Relaxed structures from a DFT study of the etch step (*Si)(*SiH)2Si• + Cl2(g) → (*Si)(*SiH)2SiCl + Cl(g) (the dangling bond taking Cl from Cl2) on Si(110), with one H on each top Si atom

They can include metastable forms, forms that only their symmetry keeps from distorting, and reference structures, such as a clean host or a free molecule. Many lattices were held, and may come from another functional. Learned potentials proposed many of the starting structures, and made any amorphous part.

A slab (2 Cl, 23 H and 60 Si atoms, net moment 1 μB), relaxed in r2SCAN+rVV10 with the first 24 atoms held:
85
Lattice="11.531 0 0 0 10.8715 0 0 0 27.5" pbc="T T F"
H 0 0.874 6
H 3.844 0.874 6
H 7.687 0.874 6
H 1.922 3.203 6
H 5.766 3.203 6
H 9.609 3.203 6
H 0 6.309 6
H 3.844 6.309 6
H 7.687 6.309 6
H 1.922 8.639 6
H 5.766 8.639 6
H 9.609 8.639 6
Si 0 0 7.214
Si 3.844 0 7.214
Si 7.687 0 7.214
Si 1.922 4.077 7.214
Si 5.766 4.077 7.214
Si 9.609 4.077 7.214
Si 0 5.436 7.214
Si 3.844 5.436 7.214
Si 7.687 5.436 7.214
Si 1.922 9.513 7.214
Si 5.766 9.513 7.214
Si 9.609 9.513 7.214
Si 3.846 1.357 9.131
Si 7.686 1.354 9.131
Si 11.529 1.36 9.128
Si 1.923 2.711 9.114
Si 5.767 2.715 9.127
Si 9.606 2.715 9.126
Si 3.846 6.798 9.124
Si 7.686 6.794 9.126
Si 11.529 6.797 9.126
Si 1.922 8.155 9.126
Si 5.767 8.156 9.128
Si 9.608 8.154 9.126
Si 1.923 4.089 11.019
Si 5.766 4.075 11.046
Si 9.607 4.072 11.044
Si 3.848 5.434 11.037
Si 7.688 5.435 11.044
Si 11.527 5.429 11.037
Si 1.919 9.517 11.042
Si 9.607 9.508 11.047
Si 11.526 10.87 11.043
Si 3.846 0 11.052
Si 7.687 0.001 11.056
Si 5.768 9.51 11.052
Si 1.92 2.667 12.857
Si 3.835 6.797 12.947
Si 1.913 8.146 12.948
Si 3.844 1.355 12.99
Si 7.69 1.362 12.977
Si 11.524 1.357 12.973
Si 5.761 2.715 12.971
Si 9.612 2.723 12.968
Si 0.011 6.769 12.96
Si 7.69 6.797 12.957
Si 9.623 8.137 12.957
Si 5.764 8.153 12.972
Si 5.757 4.127 14.849
Si 9.619 4.075 14.886
Si 7.702 5.431 14.865
Si 3.907 5.56 14.941
Si 1.914 9.493 14.862
Si 5.769 9.524 14.883
Si 9.612 9.506 14.861
Si 0.002 10.847 14.872
Si 3.827 10.839 14.887
Si 7.7 10.853 14.874
Si 11.466 5.522 14.955
H 1.95 3.073 15.642
Si 1.933 4.556 15.754
H 11.161 6.537 16.009
H 4.232 6.563 16
H 0.005 0.844 16.087
H 3.779 0.819 16.109
H 7.745 0.828 16.099
H 9.604 3.204 16.099
H 7.679 6.293 16.084
H 1.907 8.609 16.068
H 9.609 8.649 16.084
H 5.783 8.658 16.099
Cl 5.75 2.99 16.597
Cl 1.933 4.937 17.8

A slab (2 Cl, 23 H and 60 Si atoms, net moment 1 μB), relaxed in r2SCAN+rVV10 with the first 24 atoms held:
85
Lattice="11.531 0 0 0 10.8715 0 0 0 27.5" pbc="T T F"
H 0 0.874 6
H 3.844 0.874 6
H 7.687 0.874 6
H 1.922 3.203 6
H 5.766 3.203 6
H 9.609 3.203 6
H 0 6.309 6
H 3.844 6.309 6
H 7.687 6.309 6
H 1.922 8.639 6
H 5.766 8.639 6
H 9.609 8.639 6
Si 0 0 7.214
Si 3.844 0 7.214
Si 7.687 0 7.214
Si 1.922 4.077 7.214
Si 5.766 4.077 7.214
Si 9.609 4.077 7.214
Si 0 5.436 7.214
Si 3.844 5.436 7.214
Si 7.687 5.436 7.214
Si 1.922 9.513 7.214
Si 5.766 9.513 7.214
Si 9.609 9.513 7.214
Si 0 1.361 9.124
Si 3.845 1.36 9.125
Si 7.687 1.362 9.122
Si 1.922 2.718 9.127
Si 5.765 2.718 9.122
Si 9.61 2.719 9.126
Si 0.001 6.796 9.125
Si 3.843 6.794 9.128
Si 7.687 6.794 9.129
Si 1.922 8.153 9.126
Si 5.765 8.152 9.126
Si 9.609 8.152 9.126
Si 0.001 0.003 11.041
Si 3.844 -0.001 11.042
Si 1.921 4.078 11.044
Si 5.765 4.077 11.04
Si 9.61 4.08 11.042
Si 0 5.438 11.043
Si 3.844 5.435 11.048
Si 7.686 5.436 11.049
Si 1.921 9.515 11.041
Si 5.765 9.509 11.046
Si 9.611 9.515 11.041
Si 7.687 10.868 11.033
Si 7.689 1.365 12.941
Si 0 1.36 12.96
Si 3.841 1.357 12.96
Si 1.922 2.719 12.961
Si 5.763 2.713 12.961
Si 9.612 2.721 12.959
Si 0.001 6.798 12.961
Si 3.839 6.796 12.966
Si 7.692 6.796 12.969
Si 5.766 8.148 12.967
Si 1.92 8.159 12.96
Si 9.611 8.158 12.96
Si 5.767 4.118 14.818
Si 7.686 10.849 14.828
Si 1.918 4.084 14.872
Si 9.614 4.08 14.874
Si -0.001 5.429 14.867
Si 3.841 5.422 14.879
Si 7.692 5.421 14.883
Si 1.92 9.524 14.872
Si 5.758 9.522 14.874
Si 9.616 9.524 14.874
Si 0.002 10.87 14.873
Si 3.84 10.868 14.872
H 7.677 0.903 16.02
H 0.001 0.874 16.083
H 3.843 0.875 16.081
H 1.91 3.212 16.085
H 9.623 3.204 16.083
H 3.853 6.294 16.091
H 7.681 6.293 16.096
H 11.529 6.3 16.081
H 1.919 8.649 16.083
H 5.776 8.658 16.093
H 9.599 8.655 16.089
Cl 7.753 1.441 18.081
Cl 7.831 2.053 20.01

A slab (2 Cl, 23 H and 60 Si atoms, net moment 1 μB), relaxed in r2SCAN+rVV10 with the first 24 atoms held:
85
Lattice="11.531 0 0 0 10.8715 0 0 0 27.5" pbc="T T F"
H 0 0.874 6
H 3.844 0.874 6
H 7.687 0.874 6
H 1.922 3.203 6
H 5.766 3.203 6
H 9.609 3.203 6
H 0 6.309 6
H 3.844 6.309 6
H 7.687 6.309 6
H 1.922 8.639 6
H 5.766 8.639 6
H 9.609 8.639 6
Si 0 0 7.214
Si 3.844 0 7.214
Si 7.687 0 7.214
Si 1.922 4.077 7.214
Si 5.766 4.077 7.214
Si 9.609 4.077 7.214
Si 0 5.436 7.214
Si 3.844 5.436 7.214
Si 7.687 5.436 7.214
Si 1.922 9.513 7.214
Si 5.766 9.513 7.214
Si 9.609 9.513 7.214
Si -0.001 1.363 9.124
Si 3.845 1.36 9.125
Si 7.686 1.36 9.126
Si 1.923 2.717 9.126
Si 5.765 2.717 9.121
Si 9.607 2.718 9.127
Si 0 6.796 9.125
Si 3.844 6.795 9.129
Si 7.686 6.795 9.129
Si 1.922 8.153 9.126
Si 5.765 8.154 9.129
Si 9.608 8.153 9.125
Si -0.001 0.005 11.04
Si 3.844 0.001 11.043
Si 7.685 0.001 11.045
Si 1.923 4.077 11.043
Si 5.765 4.073 11.039
Si 9.607 4.079 11.044
Si 0.001 5.432 11.039
Si 3.845 5.435 11.049
Si 7.683 5.435 11.049
Si 1.92 9.518 11.038
Si 9.61 9.518 11.038
Si 5.764 9.513 11.051
Si 9.614 8.148 12.945
Si 0 1.361 12.961
Si 3.84 1.358 12.963
Si 7.689 1.367 12.962
Si 1.921 2.72 12.963
Si 5.76 2.716 12.965
Si 9.611 2.722 12.963
Si 0.002 6.791 12.953
Si 3.838 6.801 12.964
Si 7.687 6.8 12.965
Si 1.917 8.157 12.952
Si 5.763 8.158 12.977
Si 5.758 4.137 14.806
Si 7.703 10.835 14.844
Si 3.83 -0.001 14.876
Si 1.917 4.085 14.874
Si 9.609 4.087 14.874
Si 3.833 5.433 14.879
Si 7.689 5.429 14.88
Si 11.529 5.43 14.866
Si 1.92 9.516 14.863
Si 5.756 9.531 14.891
Si 9.626 9.502 14.858
Si 0.002 10.861 14.867
H 7.792 0.827 16.085
H 3.789 0.877 16.082
H 11.525 0.855 16.085
H 1.911 3.213 16.087
H 9.616 3.212 16.087
H 3.845 6.305 16.092
H 7.679 6.301 16.093
H 11.53 6.307 16.076
H 1.917 8.641 16.075
H 9.615 8.633 16.073
H 5.768 8.661 16.105
Cl 6.386 1.797 17.384
Cl 5.058 2.844 18.508
